With DFT-PBE, we obtain for a neutral nitrogen interstitial in tetragonal Al1 Ga3 In4 N8 (space group P-4) (32-site supercell, all Δμ = 0 relative to the elemental phases) a formation enthalpy of 3.72 eV. With DFT-PBEsol, we obtain for a neutral silicon-on-germanium antisite in wurtzite SiGe (supercell size: 36 atoms, chemical potential limit: Si-rich) a formation enthalpy of 0.02 eV. Calculations on a neutral phosphorus monovacancy (next to 4 Ga) in orthorhombic Al1 Ga3 P4 (space group Amm2) (32-site supercell, all Δμ = 0 relative to the elemental phases) with DFT (r2SCAN) (remark: doubtful: it includes the strain energy of another functional's geometry) yield a formation enthalpy of 4.10 eV. With r2SCAN+D3(BJ), we obtain for a neutral indium monovacancy in trigonal Ga3 In1 S4 (space group P3m1) (32-site supercell, all Δμ = 0 relative to the elemental phases) a formation enthalpy of 3.68 eV. Calculations on a neutral aluminum monovacancy (site 2 of 3) in rhombohedral Al3 In1 O6 (space group R3) (40-site supercell, all Δμ = 0 relative to the elemental phases) with DFT-PBE yield a formation enthalpy of 11.68 eV. With DFT-PBE, we obtain for a neutral Mg vacancy in Mg3ZnO4 (space group Pm-3m) (32-atom cell, from the pure elements) a formation enthalpy of 7.27 eV. With AM05, we obtain for a neutral iodine monovacancy in orthorhombic bismuth thioiodide (space group Pnma) (24-site supercell, all Δμ = 0 relative to the elemental phases) (remark: doubtful: it includes the strain energy of another functional's geometry) a formation enthalpy of 1.80 eV. With vdW-DF-cx, we obtain for a neutral carbon-on-silicon antisite (site 2 of 2) in trigonal C2 Si1 W1 (space group P3m1) (32-site supercell, all Δμ = 0 relative to the elemental phases) (remark: doubtful: it includes the strain energy of another functional's geometry) a formation enthalpy of 3.39 eV. Calculations on a neutral O interstitial in stishovite (SiO2) (space group P42/mnm) (48-atom cell, O-rich) with DFT-PBEsol yield a formation enthalpy of 5.41 eV. With SevenNet-l3i5+D3(BJ) (machine-learned potential), we obtain for a neutral phosphorus monovacancy (site 5 of 6) in triclinic Ga5 In1 P6 (space group P1) (24-site supercell, all Δμ = 0 relative to the elemental phases) a formation enthalpy of 1.77 eV. With SevenNet-l3i5 (machine-learned potential), we obtain for a neutral oxygen monovacancy (site 5 of 8) in orthorhombic Hf1 O8 Ti2 Zr1 (space group Pmm2) (24-site supercell, all Δμ = 0 relative to the elemental phases) a formation enthalpy of 6.14 eV. With MACE-MPA-0 (machine-learned potential), we obtain for a neutral Nb vacancy in HfNbC2 (space group R-3m) (28-atom cell, from the pure elements) a formation enthalpy of 6.02 eV. With r2SCAN+rVV10, we obtain for a neutral sulfur interstitial in monoclinic Cr1 K1 P2 S7 (space group C2) (33-site supercell, all Δμ = 0 relative to the elemental phases) (remark: doubtful: it includes the strain energy of another functional's geometry) a formation enthalpy of 0.52 eV. Calculations on a neutral Hf interstitial in HfSSe (space group Pm) (24-atom cell, from the pure elements) with PBE+D3(BJ) (remark: doubtful) yield a formation enthalpy of -1.59 eV. With DFT-PBEsol, we obtain for a neutral selenium-on-manganese antisite in monoclinic manganese monoselenide (space group C2/m) (biaxially strained by +2% in the (11-20) plane, supercell of 36 atoms, selenium-rich) a formation enthalpy of 1.32 eV. With MACE-MPA-0+D3(BJ) (machine-learned potential), we obtain for a neutral S-on-Mo antisite in 2H-MoS2 (space group P63/mmc) (under +1% of biaxial strain in the (0001) plane, 24-atom cell, Mo-rich) a formation enthalpy of 6.79 eV. With DFT-PBEsol, we obtain for a neutral indium monovacancy (3-fold site) in trigonal Al1 In2 N1 Sb2 (space group P3m1) (24-site supercell, all Δμ = 0 relative to the elemental phases) a formation enthalpy of 1.20 eV. With DFT-PBE, we obtain for a neutral yttrium-on-tantalum antisite (site 1 of 2) in monoclinic La1 O8 Ta2 Y1 (space group C2) (24-site supercell, all Δμ = 0 relative to the elemental phases) a formation enthalpy of 4.00 eV. Calculations on a neutral sulfur interstitial in wurtzite cadmium monosulfide (biaxially strained by -1.6% in the (0001) plane, supercell of 36 atoms, cadmium-rich) with DFT-PBE yield a formation enthalpy of 2.96 eV. With PBE+D3(BJ), we obtain for a neutral selenium monovacancy (site 1 of 2) in trigonal Ga4 S1 Se1 Te2 (space group P3m1) (48-site supercell, all Δμ = 0 relative to the elemental phases) a formation enthalpy of 3.08 eV. With DFT-PBE, we obtain for a neutral aluminum monovacancy in hexagonal Al1 Cu1 (space group P-6m2) (supercell size: 36 atoms, chemical potential limit: Cu-rich) a formation enthalpy of 0.20 eV. Calculations on a neutral tin-on-magnesium antisite in L12 Mg3Sn (supercell size: 32 atoms, chemical potential limit: Sn-rich) with DFT (r2SCAN) (remark: doubtful) yield a formation enthalpy of -0.03 eV. Calculations on a neutral zirconium monovacancy in cubic Ba2 O6 Ti1 Zr1 (space group Fm-3m) (40-site supercell, all Δμ = 0 relative to the elemental phases) with DFT (r2SCAN) yield a formation enthalpy of 16.54 eV. With SevenNet-0 (machine-learned potential), we obtain for a neutral aluminum monovacancy (site 3 of 3) in monoclinic Al1 Ga1 N2 (space group Cm) (24-site supercell, all Δμ = 0 relative to the elemental phases) a formation enthalpy of 9.38 eV. Calculations on a neutral O vacancy (next to 1 Mg and 3 Sc) in MgScAlO4 (space group R3m) (28-atom cell, from the pure elements) with SevenNet-l3i5 (machine-learned potential) yield a formation enthalpy of 7.32 eV. Calculations on a neutral Mo vacancy (site 2 of 4) in Mo4S7Se (space group Pm) (24-atom cell, from the pure elements) with PET-OMat-S+D3(BJ) (machine-learned potential) yield a formation enthalpy of 5.92 eV. With SCAN, we obtain for a neutral Ge vacancy in GeSb2Te4 (space group R-3m) (28-atom cell, from the pure elements) (remark: doubtful: it includes the strain energy of another functional's geometry) a formation enthalpy of 0.84 eV. With SevenNet-0 (machine-learned potential), we obtain for a neutral boron-on-rhenium antisite in hexagonal rhenium diboride (supercell size: 54 atoms, chemical potential limit: Re-rich) a formation enthalpy of 5.65 eV. With DFT-PBEsol, we obtain for a neutral antimony-on-gallium antisite in CuAu-ordered InGaSb2 (32-site supercell, all Δμ = 0 relative to the elemental phases) a formation enthalpy of 1.44 eV. Calculations on a neutral antimony-on-aluminum antisite in orthorhombic Al2 B1 In1 Sb4 (space group Pmm2) (32-site supercell, all Δμ = 0 relative to the elemental phases) with DFT-PBEsol yield a formation enthalpy of 1.65 eV. Calculations on a neutral lithium interstitial in trigonal Hf2 O6 Th1 (space group P-31m) (27-site supercell, all Δμ = 0 relative to the elemental phases) with DFT (r2SCAN) yield a formation enthalpy of 0.91 eV. With PBE+D3(BJ), we obtain for a neutral sulfur-on-selenium antisite in monoclinic selenium disulphide (space group C2) (supercell size: 24 atoms, chemical potential limit: Se-rich) a formation enthalpy of -0.04 eV.